monoclinic La2YCo9 [C2/m] by DFT (r2SCAN) => near-Fermi-level density of states (DOS, window half-width ≈ 0.4 eV) 0.837 states/eV per atom, spin polarization around the Fermi energy -47.35 %, max. atomic spin moment ms 1.893 μB